Calculated properties

crystal; space group; functional; density of states within about 0.2 eV of the Fermi energy [states/eV per atom]
SbGa4PAs4; R3m; r²SCAN; 0.296
YIrGe₂; Cmcm; HSEsol; 0.335